Simulation summary

the gas-phase dissociative electron attachment e⁻ + TMCTS → C4H15O4Si4 (SMILES C[Si]1O[SiH](C)O[SiH](C)O[SiH](C)O1) + H⁻, parent molecule: 2,4,6,8-tetramethylcyclotetrasiloxane
functional: r2SCAN-D4//ωB97X-D3(BJ)
remark: not checked against measurements
thermodynamic threshold (T = 0 K): 3.15 eV